## HfV2In4 (space group I4/mmm)
DFT (PBEsol) results
remark: doubtful: the cell is unstable against strain in DFT
elastic modulus C$_{11}$: 134.6 GPa
elastic modulus C$_{12}$: 165.2 GPa
elastic modulus C$_{13}$: 60.53 GPa
elastic modulus C$_{33}$: 207.7 GPa
elastic modulus C$_{44}$: 56.17 GPa

## Ti-Ta-Cu compound TiTaCu$_{2}$ (space group P$\bar{6}$m2)
EAM (force field) results
elastic modulus C$_{11}$: 98.67 GPa
elastic modulus C$_{12}$: 173.7 GPa
elastic modulus C$_{13}$: 54.88 GPa
elastic modulus C$_{33}$: 205.5 GPa
elastic modulus C$_{44}$: 31.67 GPa

## strontium ruthenium thallium oxide (Sr$_{2}$RuTlO$_{6}$) (space group Fm$\bar{3}$m)
DFT (PBEsol) results
remark: not the ground state
elastic modulus C$_{11}$: 258.2 GPa
elastic modulus C$_{12}$: 86.07 GPa
elastic modulus C$_{44}$: -2.19 GPa
maximum atom-resolved spin moment: 1.655 Bohr magnetons

## scandium iron oxide (ScFeO$_{3}$) (space group R$\bar{3}$c)
DFT (PBEsol) results
remark: doubtful: the cell is unstable against strain in DFT
elastic modulus C$_{11}$: 181.8 GPa
elastic modulus C$_{12}$: 458.1 GPa
elastic modulus C$_{13}$: 158.6 GPa
elastic modulus C$_{33}$: 245.7 GPa
elastic modulus C$_{44}$: 84.02 GPa

## InAl4NAs4 (space group R3m)
DFT (PBEsol) results
remark: doubtful: the cell is unstable against strain in DFT
elastic modulus C$_{11}$: -330.8 GPa
elastic modulus C$_{12}$: 499.3 GPa
elastic modulus C$_{13}$: 46.84 GPa
elastic modulus C$_{33}$: 157.9 GPa
elastic modulus C$_{44}$: -5.32 GPa

## sodium lithium indium phosphide (NaLi$_{2}$InP$_{2}$) (space group P$\bar{3}$m1)
DFT (PBEsol) results
remark: doubtful: the cell is unstable against strain in DFT
elastic modulus C$_{11}$: 66.57 GPa
elastic modulus C$_{12}$: 55.07 GPa
elastic modulus C$_{13}$: 18.02 GPa
elastic modulus C$_{33}$: 41.29 GPa
elastic modulus C$_{44}$: 17.46 GPa

## lead mercury zinc sulfide (PbHgZn$_{2}$S$_{4}$) (space group R3m)
MACE-MPA-0 (machine-learned potential) results
elastic modulus C$_{11}$: 63.17 GPa
elastic modulus C$_{12}$: 42.09 GPa
elastic modulus C$_{13}$: 30.08 GPa
elastic modulus C$_{33}$: 96.65 GPa
elastic modulus C$_{44}$: -21.56 GPa

## Ti-Ag-Ga compound Ti$_{2}$AgGa (space group Fm$\bar{3}$m)
PET-MAD-S 1.6 (machine-learned potential) results
remark: doubtful: the cell is unstable against strain in DFT
elastic modulus C$_{11}$: 91.25 GPa
elastic modulus C$_{12}$: 129.7 GPa
elastic modulus C$_{44}$: 56.79 GPa